Calculated properties

Compound & Space group & System & Theory & Remark & Result \\
\hline
initially bare monoclinic HfO2(-111), after adding 10.7 HF per nm² & - & one impact of a neutral 50 eV Ar atom, normal incidence, impact line 1.26 Å from a H atom 0.3 Å below the top and 1.79 Å from a F atom 0.2 Å below the top, slab at 0 K & r2SCAN molecular dynamics & not checked against measurements; one trajectory, not a mean & exit angle of the HF ejected from the front (from the normal) 55 degrees; angle of reflection θ$_{r}$ of Ar relative to the normal 30 deg; total scattering angle of reflected Ar with respect to the incident beam direction 150 deg \\
WCl5 adsorbed on bare θ-TaN(0001), ending in Ta & - & coverage 1.12 per nm², intact & r2SCAN+rVV10 & this method missed its lab check; partly dissociated, with a bond stretched by over 18%; the surface is metastable, as it has a lower form; at best metastable, as a reacted form is lower in r2SCAN+rVV10 & E$_{ad}$ (negative values indicate attraction to the surface) -6.83 eV \\
Zr diffusion along the coincidence interface of Cu(111) with N-terminated WC-type TaN(0001) & - & 4:3 heterointerface supercell, azimuthal angle 30°, misfit strain of -0.6% and -0.6% accommodated in TaN & DFT (PBEsol) & the same calculation in r2SCAN missed its lab check; an idealized interface & segregation energy relative to the most stable site in bulk Cu (negative = favourable) -3.01 eV \\
surface step CH$_{3}$OH* → CH$_{3}$* + OH* on Mo (110) precovered by 2.3 (Cp) per nm² & - & surface cell area 1.75 nm² & harmonic transition-state theory on r2SCAN+rVV10//rev-vdW-DF2 & the same calculation in rev-vdW-DF2 missed its lab check on clean surfaces' barriers; any barrier to entering the layer is left out & decadic logarithm of the reactive sticking coefficient at 300 °C in the absence of blocking by the layer -3.3 \\
amorphous InGaZnO_x (In/Ga/Zn molar ratio 1/4/1) & - & Zn atom (bonded to 4 O; 2.46 Å from the defect) at an O vacancy (charge +2; the missing O was bonded to 2 Ga and 1 Zn; nearest metals Ga at 2.2 Å, Zn at 2.5 Å, Ga at 2.9 Å, Ga at 3.0 Å and Ga at 3.2 Å) & LAK on r2SCAN geometries & such values missed their lab check; a learned potential made the glass; includes a lasting rearrangement of the glass & ⁶⁷Zn quadrupole coupling C_Q (eQV_zz/h) 25.9 MHz \\
PtAl$_{2}$ & Fm$\bar{3}$m & phosphorus at an interstitial site, P kicks out one Pt and occupies its site, P2 partial pressure of 1 bar, neglecting compound formation & r2SCAN meta-GGA & not checked against measurements; the lowest interstitial has a host atom off its site, which may take a high barrier to reach; in the undisturbed crystal it would dissolve less, bind to vacancies much more strongly and perhaps move faster; beyond the dilute limit, so only a formal value & base-10 logarithm of the solid solubility of phosphorus at 100 °C in atoms per matrix atom 7.9; base-10 logarithm of the solid solubility of phosphorus at 400 °C in atoms per matrix atom 2.6; base-10 logarithm of the solid solubility of phosphorus at 800 °C in atoms per matrix atom 0.2 \\
reaction SiO* → O* + Si* on Si-terminated Mo3Si(110) precovered with 11.8 O per nm² & - & surface cell area 1.35 nm² & harmonic transition-state theory on rev-vdW-DF2 & this method missed its lab check on clean surfaces' barriers; the surface itself rearranges; the layer rearranges into a higher form than its reference, and a lower one may exist; the layer has a lower arrangement that the search missed; the barrier may be too high, as the path starts above the reactants' lowest state; the saddle has no imaginary mode on a rigid slab & log10 k$_{fwd}$ (s⁻¹) at 200 °C -0.7; log10 k$_{fwd}$ (s⁻¹) at 300 °C 1.7; log10 k$_{fwd}$ (s⁻¹) at 400 °C 3.3 \\
hexagonal La$_{2}$O$_{3}$ & P$\bar{3}$m1 & zinc on the lanthanum site, spin-1/2 center with charge 0, near-Cs symmetry & DD-PBE0 on HSE06 geometries & a lower, rearranged state exists & total spin population on the La atoms -0.01 electrons; total spin population on the O atoms 1.01 electrons; total spin population on the Zn atoms 0.00 electrons \\
yttrium substituted on the hafnium site at the 180° domain wall on (010) in ferroelectric Pca2_1 HfO$_{2}$ & - & with the tetragonal pattern reversed and the polar layers in register, which is locally Pbca, at -2% biaxial strain across the polar axis, charge -1, defect at (0, 0, 0) of the non-polar parent's cell, one defect per 52 Å² of wall & HSE06 on r2SCAN+rVV10 geometries & not checked against measurements; uncorrected for its images' field, which can attract the wall & energy of attraction between the defect and the domain wall (negative if they repel) 0.036 eV; absolute difference in defect energy between the two domains 0.001 eV \\
Si$_{0.5}$Ge$_{0.5}$ (100) (2x1, H termination, 1 H/dimer atom) & - & reaction Si-H* + Sn(NMe2)4 → Si-Sn(NMe2)3* + HNMe2 (ligand exchange on a hydrogen-ended surface), 1.22 nm² surface cell & r2SCAN+rVV10 & not checked against measurements; one random arrangement of the alloy; the saddle may be that of another motion & activation barrier relative to the adsorbed state 0.49 eV; E$_{TS}$ relative to separated reactants -0.18 eV; energy barrier of the reverse surface reaction, from adsorbed products 0.61 eV \\
rock-salt MgO & - & platinum on the magnesium site, charge -1, spin 1/2, about D4h symmetry, nucleus: O with 5 Mg at 1.89 to 2.08 Å, 2.45 Å from the atom with the most spin, mean of 2 alike & DD-PBE0 on HSE06 geometries & - & ¹⁷O Fermi contact term 16.9 MHz; ¹⁷O anisotropic HFCC A$_{aniso}$ (A∥ = A$_{iso}$ + 2A_aniso) 1.40 MHz; e²qQ/h for ¹⁷O 0.98 MHz; ∫(ρ↑ − ρ↓) dV over the atom's Voronoi cell -0.017 electrons \\
a single Fe adatom at an A step (with a square microfacet) of Au(111) & - & - & transition-state theory on PBEsol with r2SCAN+rVV10's prefactor & the same calculation in r2SCAN+rVV10 missed its lab check on barriers; the adatom is metastable, as it's lower once it enters or rearranges the surface; only a scale, as the barrier is under 3 kT & terrace hopping rate per path at 250 °C 2.1e+11 s⁻¹; terrace hopping rate per path at 400 °C 3.5e+11 s⁻¹ \\